DFT results

[HSE] N on O's site near the interface of amorphous HfO2 on amorphous InGa3Zn2O8, 6.4 Å into the amorphous InGa3Zn2O8 from interface 1 (remark: one site in one model; shallow levels aren't counted): stable charge with the Fermi level at the VBM of amorphous InGa3Zn2O8 = 1 e, stable charge with the Fermi level at the CBM of amorphous InGa3Zn2O8 = -1 e
[HISS] interstitial O near the interface of amorphous Al2O3 on amorphous InGa3Zn2O8, 1.2 Å into the amorphous Al2O3 from interface 2, bonded to 1 Ga + 1 O + 1 Zn at charge +2, bonded to 2 Al + 1 Zn at charge -2 (remark: one site in one model; shallow levels aren't counted; includes a wider rearrangement of the stack; its depth differs with its charge): stable charge with the Fermi level at the VBM of amorphous InGa3Zn2O8 = 2 e, stable charge with the Fermi level at the CBM of amorphous InGa3Zn2O8 = -2 e